DFT results

According to HSE06, PbCa3S4 (space group Cmmm) has a ΔH_f of -1.85 eV per atom.
According to PBEsol, In3P2Sb (space group P31m) has a ΔH_f of -0.12 eV per atom.